First-principles data

Q: What does LC-ωPBE-D3(BJ)/SMD//B3LYP-D4 give for HF2⁻-mediated Si–O bond scission in the SiO2 model cluster Si(OH)F2-OSiH3 in water (associative attack at 1 molar etchant, with 6 more water molecules included explicitly) (remark: this method missed its lab check)?
A: The ΔG_RC relative to isolated reactants (T = 25 °C) is 13.8 kJ mol⁻¹, the free energy of the Si–F bond-forming transition state TS1 relative to the isolated reactants at 25 °C is 26.3 kJ mol⁻¹, the G_rel of the 1st intermediate (adduct, T = 25 °C, referenced to separated reactants) is 2.4 kJ mol⁻¹, the free energy of the second transition state (Si–F bond formation and hydrogen transfer) with respect to the isolated reactants at 25 °C is 33.4 kJ mol⁻¹, the ΔG(separated reactants → adduct Int2) at 25 °C is -0.8 kJ mol⁻¹ and the Gibbs energy of the third reaction intermediate (adduct) minus the summed Gibbs energies of the individual reactants at 25 °C is -0.6 kJ mol⁻¹.

Q: What does PBE0-D3(BJ)/SMD//B3LYP-D4 give for H3PO4-assisted hydrolysis of the Si–O bond in Si(CH3)2(OH)-OSiH3 (a low-k organosilicate cluster model) in aqueous solution (associative attack at 1 molar etchant, with 3 more water molecules included explicitly) (remark: this method missed its lab check)?
A: The ΔG_RC relative to isolated reactants (T = 25 °C) is 15.8 kJ mol⁻¹, the Gibbs activation energy ΔG‡ of TS1 measured from the separate reactants (2 H transfers with formation of the Si-O bond, 25 °C) is 98.8 kJ mol⁻¹, the ΔG(separated reactants → intermediate adduct) at 25 °C is 94.1 kJ mol⁻¹, the G(TS2) − G(separated reactants) for Si–O bond breaking with H transfer at 25 °C is 94.2 kJ mol⁻¹ and the Gibbs free energy change from the separated reactants to the product complex at 25 °C is 15.6 kJ mol⁻¹.

Task: estimate the LC-ωPBE-D3(BJ)/SMD//B3LYP-D4 result for the Si–O bond-breaking reaction of the SiO2 model cluster Si(OSiH3)3-OH with HF and AcOH in water (3 additional explicit water molecules, 1 M preassociated etchant, associative pathway) (remark: this method missed its lab check).
Answer: ΔG_RC relative to isolated reactants (T = 25 °C) 26.0 kJ mol⁻¹, free energy of TS1 (Si–F formation with H transfer) relative to the isolated reactants at 25 °C 57.8 kJ mol⁻¹, G_rel of the 1st intermediate (adduct, T = 25 °C, referenced to separated reactants) 44.7 kJ mol⁻¹, ΔG(separated reactants → adduct Int2) at 25 °C 29.8 kJ mol⁻¹, ΔG(separated reactants → Si-O cleavage TS3) at 25 °C 36.7 kJ mol⁻¹ and Gibbs free energy change from the separated reactants to the product complex at 25 °C 8.6 kJ mol⁻¹

Q: What does ωB97M-V/SMD//B3LYP-D4 give for the aqueous cleavage of the Ge-F bond of [GeF5-F]²⁻ by water (3 further explicit waters, in pure water, dissociative path) (remark: this method missed its lab check; continuum solvation is poor at so high a charge)?
A: The ΔG_RC relative to isolated reactants (T = 25 °C) is 7.0 kJ mol⁻¹, the Gibbs energy of the first transition state relative to the separated reactants (Ge-F breaks, 25 °C) is 93.8 kJ/mol, the ΔG(intermediate) vs. separated reactants (bond broken, site left vacant, 25 °C) is 90.4 kJ mol⁻¹ and the Gibbs free energy change from the separated reactants to the product complex at 25 °C is 33.1 kJ mol⁻¹.

Task: estimate the LC-ωPBE-D3(BJ)/SMD//B3LYP-D4 result for In–O bond cleavage in In(OH)F(H2O)-OIn(OH)2(H2O) (a cluster model of In2O3) by H2O2 in aqueous solution with the reagent's O–O bond left intact (3 additional explicit water molecules, 1 M etchant, pathway in which the metal first binds the incoming group) (remark: this method missed its lab check; includes the metal's uptake of water; the metal may hold too few waters; forms with a further bridge, which can be much lower, were left out).
Answer: ΔG_RC relative to isolated reactants (T = 25 °C) -38.5 kJ mol⁻¹, free energy of the In–O bond-forming transition state TS1 relative to the isolated reactants at 25 °C -9.4 kJ mol⁻¹, Gibbs free energy of the first intermediate (bond intact, new non-water ligand on the metal) relative to the separated reactants at 25 °C -33.2 kJ mol⁻¹, Gibbs free energy of the second intermediate (bond intact, new non-water ligand on the metal) relative to the separated reactants at 25 °C -43.9 kJ mol⁻¹, ΔG(TS3, In–O cleavage + H transfer) vs. separated reactants at 25 °C 8.0 kJ mol⁻¹ and Gibbs free energy change from the separated reactants to the product complex at 25 °C -17.3 kJ mol⁻¹

Task: estimate the r2SCAN-D4/SMD//B3LYP-D4 result for the aqueous cleavage of the Si-O bond of Si(OH)3-OH by acetic acid (3 further explicit waters, etchant at 1 mol/L, associative path) (remark: this method missed its lab check).
Answer: ΔG_RC relative to isolated reactants (T = 25 °C) 11.7 kJ mol⁻¹, free energy of TS1 (Si–O formation with H transfer) relative to the isolated reactants at 25 °C 55.4 kJ mol⁻¹, G_rel of the 1st intermediate (adduct, T = 25 °C, referenced to separated reactants) 46.4 kJ mol⁻¹, ΔG(separated reactants → adduct Int2) at 25 °C 46.3 kJ mol⁻¹, ΔG_TS2 relative to the free reactants (Si-O breaking, T = 25 °C) 60.7 kJ mol⁻¹ and Gibbs free energy change from the separated reactants to the product complex at 25 °C 27.1 kJ mol⁻¹

Task: estimate the ωB97M-V/SMD//B3LYP-D4 result for the aqueous cleavage of the Si-Si bond of Si(OSiH3)3-SiH3 (a cluster model of silicon under its native oxide) by HF (associative attack at 1 molar etchant, with 3 more water molecules included explicitly) (remark: this method missed its lab check).
Answer: ΔG_RC relative to isolated reactants (T = 25 °C) 36.9 kJ mol⁻¹, Gibbs activation energy ΔG‡ of TS1 measured from the separate reactants (2 H transfers with formation of the Si-F bond, 25 °C) 59.9 kJ mol⁻¹, G_rel of the 1st intermediate (adduct, T = 25 °C, referenced to separated reactants) 54.7 kJ mol⁻¹, relative Gibbs energy of TS2 (Si-Si cleavage, 25 °C, separated reactants = 0) 99.8 kJ mol⁻¹, ΔG(IM2) relative to isolated reactants (bond cleaved, new group on central atom, T = 25 °C) 83.0 kJ mol⁻¹ and free energy of the H-transfer transition state TS3 relative to the isolated reactants at 25 °C 83.2 kJ mol⁻¹

Q: What does ωB97M-V/C-PCM//B3LYP-D4 give for the aqueous oxidation of the Si-C bond of Si(OH)3-CH2SiH3 (a cluster model of SiC or SiCO) by H2O2 with F⁻ (stepwise oxidation mechanism, with 3 additional explicit waters, etchant as a preformed complex at 1 M) (remark: this method missed its lab check)?
A: The ΔG_RC relative to isolated reactants (T = 25 °C) is -0.8 kJ mol⁻¹, the ΔG(separated reactants → intermediate adduct) at 25 °C is 64.0 kJ mol⁻¹, the Gibbs energy of the second transition state relative to the separated reactants (C-O forms, Si-C breaks, O-O breaks and H transfer, 25 °C) is 154.6 kJ/mol and the Gibbs free energy change from the separated reactants to the product complex at 25 °C is -304.1 kJ mol⁻¹.

Q: What does ωB97M-V/C-PCM//B3LYP-D4 give for the aqueous cleavage of the Si-F bond of Si(OH)3-F by acid hydrolysis with H3O⁺ (3 further explicit waters, etchant at 1 mol/L, associative path) (remark: this method missed its lab check; probably too high, as the hydronium must stay beside the bond)?
A: The ΔG_RC relative to isolated reactants (T = 25 °C) is 35.2 kJ mol⁻¹, the free energy of the Si–O bond-forming transition state TS1 relative to the isolated reactants at 25 °C is 67.3 kJ mol⁻¹, the ΔG(separated reactants → intermediate adduct) at 25 °C is 69.0 kJ mol⁻¹, the ΔG_TS2 (Si-F breaking + 2 H transfers, T = 25 °C, relative to the free reactants) is 103.9 kJ mol⁻¹ and the Gibbs free energy change from the separated reactants to the product complex at 25 °C is 67.9 kJ mol⁻¹.

Q: What does LC-ωPBE-D3(BJ)/SMD//B3LYP-D4 give for the aqueous cleavage of the Si-Cl bond of Si(SiH3)3-Cl (a cluster model of silicon after a halogen's etch) by HO2⁻ (keeping its O-O bond) (3 further explicit waters, etchant at 1 mol/L, associative path) (remark: this method missed its lab check)?
A: The ΔG_RC relative to isolated reactants (T = 25 °C) is 40.5 kJ mol⁻¹, the ΔG(separated reactants → intermediate adduct) at 25 °C is 15.3 kJ mol⁻¹, the G(TS2) − G(separated reactants) for Si–Cl bond breaking with H transfer at 25 °C is 26.4 kJ mol⁻¹ and the Gibbs free energy change from the separated reactants to the product complex at 25 °C is -49.5 kJ mol⁻¹.

Task: estimate the r2SCAN-D4/SMD//B3LYP-D4 result for HF2⁻-mediated Ge–Si bond scission in the SiGe model cluster Ge(SiH3)2(OH)-SiH3 in water (1 M etchant, +3 explicit H2O, direct reaction, no adduct formed) (remark: this method missed its lab check).
Answer: ΔG_RC relative to isolated reactants (T = 25 °C) 15.0 kJ mol⁻¹ and Gibbs free energy change from the separated reactants to the product complex at 25 °C 0.1 kJ mol⁻¹

Q: What does DLPNO-CCSD(T)/CBS//B3LYP-D4 plus ωB97M-V/SMD solvation give for Si–Si bond breaking by HF attack on Si(SiH3)(OH)F-SiH3 in water (cluster model for Si) (associative attack at 1 molar etchant, with 3 more water molecules included explicitly) (remark: this method missed its lab check)?
A: The ΔG_RC relative to isolated reactants (T = 25 °C) is 22.7 kJ mol⁻¹, the Gibbs activation energy ΔG‡ of TS1 measured from the separate reactants (2 H transfers with formation of the Si-F bond, 25 °C) is 44.2 kJ mol⁻¹, the G_rel of the 1st intermediate (adduct, T = 25 °C, referenced to separated reactants) is 35.0 kJ mol⁻¹, the relative Gibbs energy of TS2 (Si-Si cleavage, 25 °C, separated reactants = 0) is 89.5 kJ mol⁻¹, the ΔG(IM2) relative to isolated reactants (bond cleaved, new group on central atom, T = 25 °C) is 72.3 kJ mol⁻¹ and the Gibbs free energy change from the separated reactants to the product complex at 25 °C is -107.2 kJ mol⁻¹.

Task: estimate the LC-ωPBE-D3(BJ)/SMD//B3LYP-D4 result for hydrolysis of the Si–Ge bond in the SiGe cluster model Si(SiH3)2(OH)-GeH3 by H2O in aqueous solution (pure water, 3 explicit water molecules added, direct reaction, no adduct formed) (remark: this method missed its lab check).
Answer: ΔG_RC relative to isolated reactants (T = 25 °C) 9.9 kJ mol⁻¹, free energy at 25 °C of the bond-cleaved intermediate with a new group on the centre, relative to the isolated reactants 91.4 kJ mol⁻¹ and Gibbs free energy change from the separated reactants to the product complex at 25 °C -55.1 kJ mol⁻¹

Task: estimate the PBE0-D3(BJ)/SMD//B3LYP-D4 result for HCl attack on a GeH2(OH)-TeGeH3 cluster representing GeTe with Ge–Te bond rupture in aqueous medium (adduct-free direct pathway, 1 M etchant as a preformed complex, 3 added explicit waters) (remark: this method missed its lab check).
Answer: ΔG_RC relative to isolated reactants (T = 25 °C) 7.9 kJ mol⁻¹, G(TS) − G(separated reactants) at 25 °C for forming Ge-Cl and breaking Ge-Te 52.0 kJ mol⁻¹ and Gibbs free energy change from the separated reactants to the product complex at 25 °C 41.8 kJ mol⁻¹

Q: What does ωB97M-V/C-PCM//B3LYP-D4 give for H2PO4⁻-mediated Si–O bond scission in the SiO2 model cluster Si(OSiH3)2F-OSiH3 in water (associative attack at 1 molar etchant, with 3 more water molecules included explicitly) (remark: this method missed its lab check)?
A: The ΔG_RC relative to isolated reactants (T = 25 °C) is 36.8 kJ mol⁻¹, the ΔG(separated reactants → intermediate adduct) at 25 °C is 19.2 kJ mol⁻¹, the G(TS2) − G(separated reactants) for Si–O bond breaking with H transfer at 25 °C is 42.4 kJ mol⁻¹ and the Gibbs free energy change from the separated reactants to the product complex at 25 °C is 22.1 kJ mol⁻¹.

Task: estimate the r2SCAN-D4/SMD//B3LYP-D4 result for HF-induced Si–C bond rupture in Si(OH)3-CH2CH2SiH3 (a molecular model of SiC or SiCO) in aqueous media (associative attack at 1 molar etchant, with 3 more water molecules included explicitly) (remark: this method missed its lab check).
Answer: ΔG_RC relative to isolated reactants (T = 25 °C) 13.1 kJ mol⁻¹, free energy of TS1 (Si–F formation with H transfer) relative to the isolated reactants at 25 °C 67.9 kJ mol⁻¹, ΔG(separated reactants → intermediate adduct) at 25 °C 59.3 kJ mol⁻¹, Gibbs energy at 25 °C of the second activated complex (Si–C bond scission and 2 hydrogen transfers) taking the separated reactants as zero 148.7 kJ mol⁻¹ and Gibbs free energy change from the separated reactants to the product complex at 25 °C -101.6 kJ mol⁻¹

Task: estimate the PBE0-D3(BJ)/SMD//B3LYP-D4 result for the hydrolysis of the Si–Br bond in SiH(SiH3)2–Br (a cluster model of halogen-etched silicon) in aqueous solution (model with 3 extra explicit waters, reacting associatively in pure water) (remark: this method missed its lab check).
Answer: ΔG_RC relative to isolated reactants (T = 25 °C) 20.6 kJ mol⁻¹, ΔG(separated reactants → intermediate adduct) at 25 °C 11.7 kJ mol⁻¹, G(TS2) − G(separated reactants) for Si–Br bond breaking with H transfer at 25 °C 9.4 kJ mol⁻¹ and Gibbs free energy change from the separated reactants to the product complex at 25 °C -9.9 kJ mol⁻¹

Task: estimate the r2SCAN-D4/SMD//B3LYP-D4 result for the reaction Hf(OH)3-OHf(OH)3 + HO2⁻ (aq, Hf-O cleavage, anion O-O bond kept, HfO2 cluster model) (3 additional explicit water molecules, 1 M etchant, pathway in which the metal first binds the incoming group) (remark: this method missed its lab check; includes the metal's uptake of water; the metal may hold too few waters; forms with a further bridge, which can be much lower, were left out).
Answer: ΔG_RC relative to isolated reactants (T = 25 °C) -104.3 kJ mol⁻¹, Gibbs free energy of the first intermediate (bond intact, new non-water ligand on the metal) relative to the separated reactants at 25 °C -140.5 kJ mol⁻¹, Gibbs free energy of the second intermediate (bond intact, new non-water ligand on the metal) relative to the separated reactants at 25 °C -141.4 kJ mol⁻¹, ΔG(separated reactants → Hf-O cleavage TS3) at 25 °C -85.1 kJ mol⁻¹ and Gibbs free energy change from the separated reactants to the product complex at 25 °C -96.3 kJ mol⁻¹

Task: estimate the ωB97M-V/C-PCM//B3LYP-D4 result for hydrolysis of the Ge–Te bond in the GeTe cluster model GeH2(OH)-TeGeH3 by H2O in aqueous solution (pure water, 3 explicit water molecules added, direct reaction, no adduct formed) (remark: this method missed its lab check).
Answer: ΔG_RC relative to isolated reactants (T = 25 °C) 17.0 kJ mol⁻¹, ΔG‡ relative to separated reactants (Ge-O forming, Ge-Te breaking, H transfer, 25 °C) 70.4 kJ mol⁻¹ and Gibbs free energy change from the separated reactants to the product complex at 25 °C 62.4 kJ mol⁻¹

Task: estimate the DLPNO-CCSD(T)/CBS//B3LYP-D4 plus ωB97M-V/SMD solvation result for the aqueous cleavage of the Si-N bond of SiH3-NHSiH3 (a cluster model of hydrogen-rich nitride or polysilazane) by F⁻ (3 further explicit waters, etchant at 1 mol/L, associative path) (remark: this method missed its lab check).
Answer: ΔG_RC relative to isolated reactants (T = 25 °C) 24.8 kJ mol⁻¹, free energy of the Si–F bond-forming transition state TS1 relative to the isolated reactants at 25 °C 46.5 kJ mol⁻¹, G_rel of the 1st intermediate (adduct, T = 25 °C, referenced to separated reactants) 42.7 kJ mol⁻¹, Gibbs free energy of the second transition state (H transfer) relative to the separated reactants at 25 °C 70.8 kJ mol⁻¹, ΔG(separated reactants → adduct Int2) at 25 °C 58.7 kJ mol⁻¹ and Gibbs free energy change from the separated reactants to the product complex at 25 °C 18.3 kJ mol⁻¹

Task: estimate the r2SCAN-D4/SMD//B3LYP-D4 result for OH⁻-mediated Ga–As bond scission in the GaAs model cluster Ga(OH)2(H2O)-AsH2 in water (3 extra explicit H2O, [etchant] = 1 M, hydrolysis pathway) (remark: this method missed its lab check; includes the metal's uptake of water; the metal may hold too few waters).
Answer: ΔG_RC relative to isolated reactants (T = 25 °C) -52.1 kJ mol⁻¹, Gibbs free energy of the first transition state (Ga-O bond formation and Ga-As bond cleavage) relative to the separated reactants at 25 °C 28.8 kJ mol⁻¹, Gibbs energy of the intermediate relative to the separated reactants (with the bond broken and no new group other than water on the metal, 25 °C) 13.6 kJ/mol, Gibbs free energy of the second transition state (H transfer) relative to the separated reactants at 25 °C 7.7 kJ mol⁻¹ and Gibbs free energy change from the separated reactants to the product complex at 25 °C -50.7 kJ mol⁻¹

Q: What does ωB97M-V/C-PCM//B3LYP-D4 give for the acid hydrolysis of the Si–Si bond in the silicon cluster model Si(OH)3-SiH3 by H3O⁺ in aqueous solution (associative attack at 1 molar etchant, with 3 more water molecules included explicitly) (remark: this method missed its lab check; probably too high, as the hydronium must stay beside the bond)?
A: The ΔG_RC relative to isolated reactants (T = 25 °C) is 26.7 kJ mol⁻¹, the free energy of TS1 (Si–O formation with H transfer) relative to the isolated reactants at 25 °C is 86.4 kJ mol⁻¹, the ΔG(separated reactants → intermediate adduct) at 25 °C is 83.5 kJ mol⁻¹, the TS2 free energy relative to the sum of the isolated reactants (Si-Si breaking, transfer of 3 H, T = 25 °C) is 158.2 kJ mol⁻¹ and the Gibbs free energy change from the separated reactants to the product complex at 25 °C is -68.9 kJ mol⁻¹.

Q: What does ωB97M-V/SMD//B3LYP-D4 give for H2F3⁻-mediated Ge–Si bond scission in the SiGe model cluster Ge(SiH3)(OH)2-SiH3 in water (1 M etchant, +3 explicit H2O, direct reaction, no adduct formed) (remark: this method missed its lab check)?
A: The ΔG_RC relative to isolated reactants (T = 25 °C) is 16.8 kJ mol⁻¹, the G_rel(TS1) for Ge-F formation, Ge-Si scission and H transfer (T = 25 °C, separated reactants = 0) is 136.7 kJ mol⁻¹, the free energy at 25 °C of the bond-cleaved intermediate with a new group on the centre, relative to the isolated reactants is 133.5 kJ mol⁻¹, the Gibbs free energy of TS2 (2 H transfers) relative to the separated reactants at 25 °C is 135.1 kJ mol⁻¹ and the Gibbs free energy change from the separated reactants to the product complex at 25 °C is -26.6 kJ mol⁻¹.

Q: What does ωB97M-V/C-PCM//B3LYP-D4 give for HF2⁻-mediated Si–Ge bond scission in the SiGe model cluster SiH2(GeH3)-GeH3 in water (associative attack at 1 molar etchant, with 3 more water molecules included explicitly) (remark: this method missed its lab check)?
A: The ΔG_RC relative to isolated reactants (T = 25 °C) is 40.9 kJ mol⁻¹, the free energy of the Si–F bond-forming transition state TS1 relative to the isolated reactants at 25 °C is 53.9 kJ mol⁻¹, the G_rel of the 1st intermediate (adduct, T = 25 °C, referenced to separated reactants) is 50.7 kJ mol⁻¹, the ΔG(IM2) relative to isolated reactants (bond cleaved, new group on central atom, T = 25 °C) is 71.1 kJ mol⁻¹, the ΔG‡ of TS3 for Si–F formation with H transfer at 25 °C, measured from the separated reactants is 77.7 kJ mol⁻¹ and the Gibbs free energy of intermediate 3 (bond cleaved, new group on the central atom) relative to the separated reactants at 25 °C is 79.7 kJ mol⁻¹.

Q: What does ωB97M-V/SMD//B3LYP-D4 give for Si-O bond breaking by H3PO4 in the water-solvated Si(CH3)2F-OSiH3 cluster model of a low-permittivity organosilicate (associative attack at 1 molar etchant, with 3 more water molecules included explicitly) (remark: this method missed its lab check)?
A: The ΔG_RC relative to isolated reactants (T = 25 °C) is 29.8 kJ mol⁻¹, the ΔG(separated reactants → intermediate adduct) at 25 °C is 77.8 kJ mol⁻¹, the ΔG_TS2 (Si-O breaking + 3 H transfers, T = 25 °C, relative to the free reactants) is 89.8 kJ mol⁻¹ and the Gibbs free energy change from the separated reactants to the product complex at 25 °C is 25.6 kJ mol⁻¹.

Task: estimate the PBE0-D3(BJ)/SMD//B3LYP-D4 result for the aqueous cleavage of the Hf-O bond of Hf(OH)3-OTi(OH)3 (a cluster model of doped or mixed HfO2) by H3PO4 (3 further explicit waters, etchant at 1 mol/L, a path on which the metal first binds the new group) (remark: this method missed its lab check; includes the metal's uptake of water; the metal may hold too few waters; forms with a further bridge, which can be much lower, were left out).
Answer: ΔG_RC relative to isolated reactants (T = 25 °C) -72.2 kJ mol⁻¹, free energy of the Hf–O bond-forming transition state TS1 relative to the isolated reactants at 25 °C -28.9 kJ mol⁻¹, Gibbs free energy of the first intermediate (bond intact, new non-water ligand on the metal) relative to the separated reactants at 25 °C -96.3 kJ mol⁻¹, Gibbs free energy of TS2 (2 H transfers) relative to the separated reactants at 25 °C -42.8 kJ mol⁻¹, Gibbs free energy of the second intermediate (bond intact, new non-water ligand on the metal) relative to the separated reactants at 25 °C -70.2 kJ mol⁻¹ and ΔG(separated reactants → Hf-O cleavage TS3) at 25 °C -24.2 kJ mol⁻¹

Q: What does ωB97M-V/C-PCM//B3LYP-D4 give for the Si-H cleavage reaction between the HF2⁻ anion and SiGe in aqueous media (cluster model: SiH(GeH3)2-H) (associative attack at 1 molar etchant, with 3 more water molecules included explicitly) (remark: this method missed its lab check)?
A: The ΔG_RC relative to isolated reactants (T = 25 °C) is 40.7 kJ mol⁻¹, the free energy of the Si–F bond-forming transition state TS1 relative to the isolated reactants at 25 °C is 55.7 kJ mol⁻¹, the ΔG(separated reactants → intermediate adduct) at 25 °C is 51.2 kJ mol⁻¹, the Gibbs free energy of TS2 (Si–H bond cleavage with H transfer) relative to the separated reactants at 25 °C is 82.5 kJ mol⁻¹ and the Gibbs free energy change from the separated reactants to the product complex at 25 °C is -47.4 kJ mol⁻¹.

Q: What does r2SCAN-D4/SMD//B3LYP-D4 give for the aqueous cleavage of the Si-Si bond of SiH2-SiH2 in the ring SiH2(SiH2)3 (a cluster model of amorphous silicon) by F⁻ (associative attack at 1 molar etchant, with 3 more water molecules included explicitly) (remark: this method missed its lab check)?
A: The ΔG_RC relative to isolated reactants (T = 25 °C) is 23.9 kJ mol⁻¹, the free energy of the Si–F bond-forming transition state TS1 relative to the isolated reactants at 25 °C is 48.0 kJ mol⁻¹, the G_rel of the 1st intermediate (adduct, T = 25 °C, referenced to separated reactants) is 36.0 kJ mol⁻¹, the relative Gibbs energy of TS2 (Si-Si cleavage, 25 °C, separated reactants = 0) is 40.9 kJ mol⁻¹, the ΔG(IM2) relative to isolated reactants (bond cleaved, new group on central atom, T = 25 °C) is 33.3 kJ mol⁻¹ and the Gibbs free energy of intermediate 3 (bond cleaved, new group on the central atom) relative to the separated reactants at 25 °C is 34.8 kJ mol⁻¹.

Task: estimate the ωB97M-V/C-PCM//B3LYP-D4 result for the aqueous cleavage of the Si-Si bond of Si(SiH3)2(OH)-SiH3 (a cluster model of silicon) by H3PO4 (3 further explicit waters, etchant at 1 mol/L, direct path with no adduct) (remark: this method missed its lab check).
Answer: ΔG_RC relative to isolated reactants (T = 25 °C) 16.1 kJ mol⁻¹, Gibbs energy of the transition state relative to the separated reactants (Si-O forms, Si-Si breaks and H transfer, 25 °C) 127.6 kJ/mol and Gibbs free energy change from the separated reactants to the product complex at 25 °C -73.4 kJ mol⁻¹

Task: estimate the ωB97M-V/SMD//B3LYP-D4 result for the aqueous oxidation of the Ge-H bond of GeH(GeH3)2-H (a cluster model of germanium) by H2O2 with HCl (+3 explicit H2O, [preassociated etchant] = 1 M, one-step oxidation) (remark: this method missed its lab check).
Answer: ΔG_RC relative to isolated reactants (T = 25 °C) 27.3 kJ mol⁻¹, ΔG‡ relative to separated reactants (Ge-O and H-O forming, Ge-H and O-O breaking, 25 °C) 126.4 kJ mol⁻¹ and Gibbs free energy change from the separated reactants to the product complex at 25 °C -359.7 kJ mol⁻¹

Task: estimate the r2SCAN-D4/SMD//B3LYP-D4 result for the aqueous cleavage of the Si-Si bond of Si(SiH3)2(OH)-SiH3 (a cluster model of silicon) by NH2O⁻ (3 further explicit waters, etchant at 1 mol/L, associative path) (remark: this method missed its lab check).
Answer: ΔG_RC relative to isolated reactants (T = 25 °C) -25.0 kJ mol⁻¹, free energy of TS1 (Si–O formation with H transfer) relative to the isolated reactants at 25 °C 11.2 kJ mol⁻¹, G_rel of the 1st intermediate (adduct, T = 25 °C, referenced to separated reactants) -4.0 kJ mol⁻¹, relative Gibbs energy of TS2 (Si-Si cleavage, 25 °C, separated reactants = 0) 27.0 kJ mol⁻¹, ΔG(IM2) relative to isolated reactants (bond cleaved, new group on central atom, T = 25 °C) 9.6 kJ mol⁻¹ and free energy of the H-transfer transition state TS3 relative to the isolated reactants at 25 °C 2.9 kJ mol⁻¹

Q: What does ωB97M-V/SMD//B3LYP-D4 give for the aqueous cleavage of the Si-O bond of Si(OH)3-OH by H3PO4 (3 further explicit waters, etchant at 1 mol/L, associative path) (remark: this method missed its lab check)?
A: The ΔG_RC relative to isolated reactants (T = 25 °C) is 14.0 kJ mol⁻¹, the free energy of the Si–O bond-forming transition state TS1 relative to the isolated reactants at 25 °C is 53.7 kJ mol⁻¹, the G_rel of the 1st intermediate (adduct, T = 25 °C, referenced to separated reactants) is 51.5 kJ mol⁻¹, the Gibbs free energy of the second transition state (H transfer) relative to the separated reactants at 25 °C is 62.3 kJ mol⁻¹, the ΔG(separated reactants → adduct Int2) at 25 °C is 41.9 kJ mol⁻¹ and the ΔG(separated reactants → Si-O cleavage TS3) at 25 °C is 44.5 kJ mol⁻¹.